CuGe₂ (space group Fm3̄m, cubic) by DFT-r2SCAN → total magnetic moment per atom 0.00 μ_B/atom
SrPbSn2 (space group R-3m) by DFT-r2SCAN → total magnetic moment per atom 0.00 μ_B/atom
YZrIn (space group P6₃/mmc, hexagonal) by DFT-r2SCAN → total magnetic moment per atom 0.60 μ_B/atom
monoclinic Ni₃Se₄ by r2SCAN+rVV10 → total magnetic moment per atom 0.06 μ_B/atom
Cs₄CdTe₃ (space group P2₁3, cubic) by r2SCAN+rVV10 → total magnetic moment per atom 0.00 μ_B/atom
BaMgAs2 (space group Imm2) by DFT-r2SCAN → total magnetic moment per atom 0.00 μ_B/atom
WMoSe₂S₂ (space group Pm, monoclinic) by r2SCAN+rVV10 → total magnetic moment per atom 0.00 μ_B/atom
Cu(BF₄)F (space group Pnma, orthorhombic) by r2SCAN+U+rVV10 → total magnetic moment per atom 0.00 μ_B/atom
MgAl₂GeAs₄ (space group I4̄, tetragonal) by r2SCAN+rVV10 → total magnetic moment per atom 0.00 μ_B/atom
Bi₂Se₂S (space group P3̄m1, trigonal) by DFT-r2SCAN → total magnetic moment per atom 0.00 μ_B/atom
AuSe (space group C2/m, monoclinic) by r2SCAN+D4 → total magnetic moment per atom 0.00 μ_B/atom
Ag₂BeSiSe₄ (space group I4̄, tetragonal) by DFT-r2SCAN → total magnetic moment per atom 0.00 μ_B/atom
Na₂S₇ (space group Pbcn, orthorhombic) by DFT-HSE06 → total magnetic moment per atom 0.00 μ_B/atom
Mg2NiZn (space group Fm-3m) by DFT-r2SCAN → total magnetic moment per atom 0.00 μ_B/atom
InGeTaO₆ (space group P312, trigonal) by DFT-r2SCAN → total magnetic moment per atom 0.00 μ_B/atom
Y₂ScRu₂ (space group C2/c, monoclinic) by DFT-PBEsol → total magnetic moment per atom 0.00 μ_B/atom
VMoTe₂Cl₂ (space group P3m1, trigonal) by r2SCAN+rVV10 → total magnetic moment per atom 0.00 μ_B/atom
La₄NdRu₄As₂P₂O₆ (space group I4/mmm, tetragonal) by DFT-r2SCAN (remark: 4f moments left out) → total magnetic moment per atom 0.00 μ_B/atom
Al₃BS₆ (space group Pmn2₁, orthorhombic) by DFT-r2SCAN → total magnetic moment per atom 0.00 μ_B/atom
Re₆IrPt (space group P6̄m2, hexagonal) by DFT-r2SCAN → total magnetic moment per atom 0.00 μ_B/atom
Cd₃O₂S (space group Cc, monoclinic) by DFT-HSE06 → total magnetic moment per atom 0.00 μ_B/atom
HfGeTe₄ (space group P2₁/m, monoclinic) by rev-vdW-DF2 → total magnetic moment per atom 0.00 μ_B/atom
K4Ni3F10 (space group I4/mmm) by r2SCAN+U → total magnetic moment per atom 0.00 μ_B/atom
Pd2Al2GeSi (space group Pnma) by DFT-r2SCAN → total magnetic moment per atom 0.00 μ_B/atom
KTlMoO₄ (space group C2/m, monoclinic) by r2SCAN+rVV10 → total magnetic moment per atom 0.00 μ_B/atom
CaYMg2Sn2Bi2 (space group P4mm) by DFT-r2SCAN → total magnetic moment per atom 0.00 μ_B/atom
La₂Ti₄O₁₁ (space group P31c, trigonal) by DFT-r2SCAN → total magnetic moment per atom 0.00 μ_B/atom
WSb₂O₆ (space group P1̄, triclinic) by DFT-r2SCAN → total magnetic moment per atom 0.00 μ_B/atom
Sc2SbTe (space group P63/mmc) by DFT-r2SCAN → total magnetic moment per atom 0.00 μ_B/atom
La2CuSbSe5 (space group Ima2) by r2SCAN+rVV10 → total magnetic moment per atom 0.00 μ_B/atom
CsIO₃ (space group I4cm, tetragonal) by DFT-r2SCAN → total magnetic moment per atom 0.00 μ_B/atom
Ta₄Os₂C (space group Fd3̄m, cubic) by DFT-r2SCAN → total magnetic moment per atom 0.00 μ_B/atom